DFT results

When conduction-band electrons in zavaritskite (bismuth oxide fluoride) is calculated with r²SCAN+SOC, the maximum PF/τ at 300 K is 3.5 ×10¹⁰ W/(m K² s), the maximum PF/τ at 600 K is 9.2 ×10¹⁰ W/(m K² s) and the maximum PF/τ at 900 K is 18 ×10¹⁰ W/(m K² s).

When conduction-band electrons in In2Se3 (diindium triselenide) (space group Cc) is calculated with r²SCAN+SOC, the Seebeck coefficient α for a doping density of 1e+18/cm³ at 900 K is -402 uV/K, the Seebeck coefficient α for a doping density of 1e+19/cm³ at 900 K is -215 uV/K and the Seebeck coefficient α for a doping density of 1e+20/cm³ at 900 K is -81 uV/K.